the reaction cyclo[C(C(CH3)2)CHCHC(CH3)(O)CHCH]* + O* → cyclo[C(C(CH2)(CH3))CHCHC(CH3)(O)CHCH]* + OH* on Ru(10-11) | RPBE//rev-vdW-DF2 (remark: not checked against measurements) | reaction energy with each species adsorbed separately 0.21 eV
polar o-Hf0.5Zr0.5O2 with 6.25% of the cations replaced by Ca and 3.12% of the O sites left vacant as compensation, stress-free, one Hf15Zr15Ca2O62 SQS, monodomain, 1 = long axis, 3 = polarization direction with fluorite as the nonpolar reference | hybrid DFT (HSE06) (remark: not checked against measurements) | piezoelectric coefficient e33 -0.95 C/m2 | piezoelectric coefficient e31 -1.25 C/m2 | piezoelectric coefficient e32 -1.45 C/m2 | piezoelectric coefficient e15 -0.23 C/m2 | piezoelectric coefficient e24 0.51 C/m2
abstraction RuOF4(g) + SiH3(g) → RuOF3(g) + SiH3F(g) | ωB97X-D3(BJ) | d(Ru-F) for the reacting bond of reactant 1 1.83 Å | MBO(Ru–F) for the reacting bond in the first reactant 0.83 | Ru Hirshfeld charge (first reactant) 1.00 e
the gas-phase reaction SnEtCl3 → SnCl3 + Et | ωB97M(2)//PBE0-D3(BJ) | bond dissociation energy at 298 K (as an enthalpy) 280.7 kJ/mol
a-In–Ga–Zn–O with cation ratio In:Ga:Zn = 1:2:1, O atom (bonded to 2 In and 1 Ga; 3.22 Å from the defect) at an O vacancy holding one H (charge -1; as H on metal; the missing O was bonded to 1 In and 2 Ga; nearest metals In at 1.6 Å, Ga at 1.7 Å, Ga at 2.0 Å, Zn at 3.4 Å and In at 3.8 Å) | DFT (r2SCAN) (remark: not checked against measurements; a learned potential made the glass; metals trap two of the electrons, and in HSE06 such forms are almost never as stable as charge +1; without the cell's charged background, about 0.2 eV higher per unit of positive charge; with the core hole its sign may differ) | O 1s BE shift (initial state only) vs. mean O BE of the defect-free film -0.53 eV | ΔEB(O 1s, initial state) with respect to the same site in the defect-free cell -0.20 eV
rearranged, initially bare β-Ga2O3(010) with 2.9 O/nm² each replaced by 2 Br, cell area 1.37 nm² | r2SCAN+rVV10 (remark: a rebuilt layer, which a real surface needn't reach) | initial-state mean Bader charge of the surface gallium atoms that go on to bond 1 added Br 1.94 e | Q_Bader (mean, after modification) of surface Ga bonded to 1 added Br 1.87 e | mean Ga–O back-bond length before modification, for back bonds that stay intact, surface Ga bonded to 1 of the added Br 1.973 Å | mean bond distance from surface Ga carrying 1 added Br to its back-bonded O neighbors, intact bonds, after modification 1.966 Å
ZnInGaO4 (indium gallium zinc oxide) [R3m], Ca atom occupying an In lattice site (CaIn), modeled as ordered, 1 x 10^20 defects per cm^3 of charge -1, ignoring phonon scattering by free carriers, mean over all directions | HSE06 (partly with r2SCAN force constants) + T-matrix and Boltzmann transport (remark: the same calculation in r2SCAN missed its lab check on dopants that give free carriers; the defect's scattering is probably a little low; the real, disordered material conducts heat much less well) | 300 K lattice thermal conductivity with phonon MFPs boundary-limited to 20 nm 5.57 W m-1 K-1 | 300 K lattice thermal conductivity with phonon MFPs boundary-limited to 100 nm 9.93 W m-1 K-1 | 300 K lattice thermal conductivity with phonon MFPs boundary-limited to 1000 nm 16.8 W m-1 K-1
rutile TiO2, (101) film at -1% biaxial strain, space group P21/c | r2SCAN+rVV10 (remark: not checked against measurements) | average Ti bond length 1.948 Å | smallest nearest-neighbor distance around Ti 1.938 Å | Ti effective coordination number 6 | Δr_max(Ti) from the ideal site 0.00 Å | Δr_max(O) from the ideal site 0.01 Å
B4 zinc oxide, F atom occupying an O lattice site adjacent to a vacancy on the Zn sublattice (FO–VZn), charge +1, spin 1, about Cs symmetry, nucleus: O with 4 Zn at 1.95 to 1.98 Å, 3.02 Å from the atom with the most spin, mean of 2 alike | DD-PBE0 on HSE06 geometries | isotropic hyperfine parameter a for ¹⁷O -1.73 MHz | ¹⁷O axial hyperfine parameter b with A∥ = a + 2b -3.08 MHz | ¹⁷O CQ -0.63 MHz | net unpaired spin inside the atomic Voronoi polyhedron 0.033 electrons
a-SiO2 with 4.1 surface OH sites per nm², band of the rock of CH3 bonded to N (mixed with the antisymmetric Si-O stretch of O bonded to two Si; the 3rd highest in wavenumber of 6 such; 6 modes per cell) at the reacting site after the step O-H* + SiMe2(NMe2)2 → O-SiMe(NMe2)2* + CH4, simulation cell of 1.5 nm² | rev-vdW-DF2 (remark: not checked against measurements; one small patch, and a learned potential made the glass; the product may have lower forms) | integrated IR absorption intensity per cell, polarised along the surface normal 46 km/mol
BSG oxide with a 4:15 B-to-Si atomic ratio (simulation cell Si30B8O72), reaction Si-O + HF → Si-F + H-O of one molecule with one Si-O bond, at the TS for cleavage of one typical Si–O bond (length 1.63 Å, Si–O–Si angle 126°, Si center bound to 4 O, departing O to 2 Si) | r2SCAN+rVV10 (remark: the glass is a bond-switching model; the highest of 2 saddles) | wavenumber of the imaginary mode with the remaining glass immobilised 409 cm⁻¹ | interatomic distance from the attacked Si center to the leaving-group O 1.78 Å | separation between the Si under attack and the incoming molecule's F 1.95 Å | distance between the attacking molecule's fluorine and the transferring hydrogen 1.28 Å | O···H distance (leaving atom to transferred atom) 1.10 Å
disordered RuO2 adlayer on Ru(0001) with surface OH coverage of 3.8 per nm² (model of native RuOx on Ru), (dimethylamino)trimethylsilane adsorbed, 1.57 nm² periodic slab, gas held at 10 Pa | transition-state theory on optB88-vdW//r2SCAN+rVV10 (remark: not checked against measurements; includes a change of the surface's moments; includes a rearrangement of the surface; its electronic state is in doubt; one patch of a glass that a learned potential made) | log10 of the equilibrium fractional coverage of the molecular (non-dissociated) precursor state at 250 °C, ignoring its reactions -2.4
an extra Ni atom in amorphous Al2O3, charge -1, Fermi level at mid-gap, mean over cells' lowest sites | DFT (r2SCAN) (remark: not checked against measurements; a learned potential made the glass) | E_sol (ref. bulk Ni) 4.25 eV | solution energy relative to an isolated Ni atom -0.34 eV
SiH3 on Ir(111) precovered with 0.25 ML O in fcc sites, (2×2) cell, coverage 0.98 per nm², reacted: split into Si (on Ir and O), OH (with O from the surface, unbound) and 2 × H (on Ir), 3 Si-H bonds opened | r2SCAN+rVV10 (remark: not checked against measurements; other products may be lower) | reactive adsorption energy from the gas (negative if exothermic) -6.19 eV
Mo(111): C2H2* → 2 CH* | RPBE//rev-vdW-DF2 (remark: the saddle has no imaginary mode on a rigid slab) | ETS − EIS, with the adsorbed reactant as initial state 0.88 eV | transition-state energy relative to the gas-phase reactant -1.71 eV
freestanding (100)-oriented HfO2 thin film 6 cation layers thick, cut from the ferroelectric orthorhombic Pca2_1 phase, c as the polar axis, unpassivated | one-shot HSE06 on r2SCAN+rVV10 orbitals and geometries (remark: not checked against measurements; the k-mesh can miss a band edge) | electron affinity (EA) based on the bulk conduction band edge, averaged over the top and bottom surfaces 2.55 eV
RuSi [Pm-3m], free-standing 0.76 nm thick (111) film, 9 atomic layers, both faces Si-terminated, 300 K, current along [10-1] | DFT (r2SCAN) (remark: not checked against measurements) | conductance per unit width in the ballistic limit (Fermi energy shifted by -0.2 eV) 7.63 G₀/nm | conductance per unit width in the ballistic limit (Fermi energy shifted by -0.1 eV) 6.98 G₀/nm | conductance per unit width in the ballistic limit (Fermi energy shifted by +0.1 eV) 6.08 G₀/nm | conductance per unit width in the ballistic limit (Fermi energy shifted by +0.2 eV) 4.44 G₀/nm
β-Si3N4(0001) functionalized with NH2 at 6.0/nm² and NH at 6.0/nm², band of the symmetric Hf-O stretch of O bonded to C and Hf (one mode per cell) at the reacting site after the step N-H* + Hf(OMe)4 → N-Hf(OMe)3* + MeOH, simulation cell of 1.5 nm² | rev-vdW-DF2 (remark: not checked against measurements; the product may have lower forms; less sure, as it couples to atoms that were held) | integrated IR absorption intensity per cell, polarised along the surface normal 14 km/mol
second transition state in the aqueous cleavage of the Si-O bond of Si(OH)2-O in the ring Si(OH)2O(SiH2O)4 (a cluster model of SiO2) by HF, 3 further explicit waters, etchant at 1 mol/L, associative path; at this point: Si-O breaks and H transfer | ωB97M-V/SMD//B3LYP-D4 | Wiberg bond order between the central Si and the leaving O 0.40 | intrinsic atomic orbital (IAO) charge on the Si center 1.91 e | IAO-derived partial atomic charge on the O being displaced -0.92 e
gas-phase dissociation MnOCl2⁺ (rearranged) → MnOCl⁺ (rearranged) + Cl | ωB97M-V//ωB97X-D3(BJ) (remark: not checked against measurements; a ground state's spin is unsure) | D(0 K) 2.35 eV
zinc-blende GeSi [F-43m], interstitial Au | r2SCAN with HSE06 band edges (remark: a lower state may be missing; spin-orbit coupling matters here, and is left out; less sure for a partly filled d or f shell) | (1+/0) CTL above the VBM 0.72 eV | (1+/0) CTL below the CBM 0.38 eV
gaseous SiClBrI, name: bromochloroiodosilyl radical | B2GP-PLYP-D3(BJ)//ωB97X-D3(BJ) (remark: not checked against measurements) | IE_v 8.49 eV | electron affinity (vertical) 2.08 eV | EA_ad 3.04 eV | VDE of the anion 3.66 eV
gaseous La(OMe)⁺, doublet, cation of: methoxolanthanum | ωB97X-D3(BJ) | ZPE 1.123 eV | lowest harmonic vibrational wavenumber 141 cm⁻¹ | max. harmonic vib. freq. 3148 cm⁻¹
(111)-oriented germanium in which every top surface atom carries one H atom, etch step (*Ge)3GeF + HCl(g) → (*Ge)2GeClF + *GeH (HCl breaking the Ge-Ge back bond), in-plane cell area of 1.25 nm² | transition-state theory on HSE06-D3(BJ)//r2SCAN+rVV10 (remark: r2SCAN+rVV10 missed its lab check on barriers) | log10 of the reaction rate per free site in s⁻¹ from the gas phase at 1 Torr and 25 °C -23.8 | log10 of the reaction rate per free site in s⁻¹ from the gas phase at 1 Torr and 250 °C -12.3 | log10 of the reaction rate per free site in s⁻¹ from the gas phase at 1 Torr and 600 °C -6.1 | log₁₀ of the surface reaction rate constant k (s⁻¹) from the adsorbed state at 25 °C -19.6 | log₁₀ of the surface reaction rate constant k (s⁻¹) from the adsorbed state at 250 °C -6.0 | log₁₀ of the surface reaction rate constant k (s⁻¹) from the adsorbed state at 600 °C 1.3